Simulation summary

1T-CrTe2 [P-3m1, trigonal] (in the RhTe2 lattice) was studied in rVV10, where its mean distance to the nearest neighbour equals 2.715 Å and its mean distance from the Cr site to its 6 nearest neighbours equals 2.715 Å.

YScLa2O6 (yttrium scandium lanthanum oxide) [P-3m1, trigonal] was studied in SevenNet-0 (machine-learned potential), where its shear modulus (Hill average) equals 18.82 GPa, its Young's modulus (Hill average) equals 53.34 GPa, its elastic constant C11 equals 156.7 GPa, its elastic constant C12 equals 132.0 GPa, its elastic constant C13 equals 62.74 GPa and its elastic constant C33 equals 149.2 GPa.

An isolated sheet of CdO (cadmium oxide) (in the SnO lattice) was studied in TPSS, where its electron affinity equals 4.68 eV.

MgZnO2 (magnesium zinc oxide) [R-3m, rhombohedral] was studied in optB88-vdW, where its volume equals 9.8 Å³/atom.

CrNiAs6P2 [P-31c] was studied in PBE, where its lattice constant a equals 6.542 Å and its lattice constant c equals 9.078 Å.

Within PBE, Sr2NiWS6 (strontium nickel tungsten sulfide) [Fm-3m, cubic] is found to have a density of 4.829 g/cm³, a mean distance to the nearest neighbour of 2.540 Å, a lattice constant a of 9.432 Å and a mean distance from the Ni site to its 6 nearest neighbours of 2.335 Å.

Within PBE, ScInN2 (scandium indium nitride) [R-3m, rhombohedral] (+3.6% biaxial strain parallel to (0001)) is found to have an energy relative to the unstrained cell of 37.54 meV/atom and a mean in-plane stress, positive in tension of 12.62 GPa.

Rh5B4 (rhodium boride) [P6_3/mmc, hexagonal] (2 GPa) was studied in AM05, where its density of states within about 0.4 eV of the Fermi level equals 0.326 states/eV per atom.

AuCoGeSi [Pmn2_1, orthorhombic] (-2.4% biaxial strain parallel to (010)) was studied in PBE, where its density of states within about 0.2 eV of the Fermi level equals 0.372 states/eV per atom.

BaHfPt2 [Amm2] was studied in vdW-DF-C09 (remark: doubtful: it relaxed to a cell whose proportions differ from the given one's by over 8%), where its formation energy equals -0.60 eV/atom.

Within r²SCAN, Ca2FeAl2O6 (calcium iron aluminum oxide) [P1, triclinic] is found to have a magnetic moment of 0.34 μB/atom.

SiGe3 [P-6m2, hexagonal] (+2% strain along the [1-100] axis, no transverse cell relaxation) was studied in PBEsol (remark: without LO-TO splitting), where its highest zone-center phonon equals 444 cm-1.